Computed values

When cadmium at the gallium position next to manganese at the gallium position in wurtzite GaN in P63mc (charge 0, spin 3/2, about Cs symmetry, nucleus: Ga with 4 N at 1.94 to 1.95 Å, 3.22 Å from the atom with the most spin, mean of 2 alike) is calculated with r2SCAN on HSE06 geometries (remark: the isotropic part lacks core polarization; in a test radical the isotropic part was over 25% off the all-electron value), the isotropic hf interaction constant a of ⁶⁹Ga is 23.0 MHz and the ⁶⁹Ga anisotropic hyperfine parameter b (A∥ = a + 2b) is 1.79 MHz.